Calculated properties

ScCdInO4 [No. 160] was studied in PBEsol, where its electron effective mass m* equals 0.25 m_0.
Within PBEsol, a MgCdZnO3(010) slab [No. 8] (10.0-Å-thick slab) is found to have a computed minimum direct band gap of 1.307 eV.